First-principles data

Calculations on the etch step (*O)2SiF2 + HCl(g) + NH3(g) → (*O)SiClF2 + *OH + NH3(g) (HCl breaking the Si-O back bond, with NH3 as the proton's relay) on α-quartz SiO2(0001) with 9.7 geminal silanols per nm² (1.44 nm² cell) with RPBE//r2SCAN+rVV10 (remark: not checked against measurements; a proton is already shared or passed in the adsorbed state) yield a simultaneous adsorption energy of both reactant molecules (below zero when bound) of -0.69 eV. With RPBE//r2SCAN+rVV10, we obtain for the etch step (*N)3Si(NH2) + HF(g) + NH3(g) → (*N)3SiF + NH3(g) + NH3(g) (HF replacing NH2, with NH3 as the proton's relay) on amorphous Si<sub>3</sub>N<sub>4</sub> slab bearing 4.3 NH<sub>2</sub> and 4.3 NH per square nanometer of surface (initial d(Si-N) = 1.72, 1.75, 1.77, 1.77 Å at the reacting Si, 1.72 Å bond broken, cell area 1.16 nm²) (remark: not checked against measurements; one patch of a glass that a learned potential made; one site of one small amorphous model; the surface is metastable, as it has a lower form) a simultaneous adsorption energy of both reactant molecules (below zero when bound) of -0.74 eV.